Crystal & Symmetry & Method & Bulk modulus B [GPa] \\
\hline
Co2 Rh1 & Pnma, no. 62 & GGA-PBEsol & 242 \\
Mn4C3N & P-43m & r²SCAN & 154 \\
C2 Mn7 Ti10 & I4/mmm, no. 139 & r²SCAN & 114 \\
Ac1 Fe3 O7 Sr1 & P2₁, no. 4 & r²SCAN & 94 \\
h-YMO & P6₃cm, no. 185 & r²SCAN & 167 \\
Cs1 O3 Sb1 & R3̄, no. 148 & r²SCAN & 30 \\
Hf2Ni9Ge & P4/mmm & r²SCAN & 202 \\
Fe3 Ni2 Si3 & P6₃/mcm, no. 193 & r²SCAN & 194 \\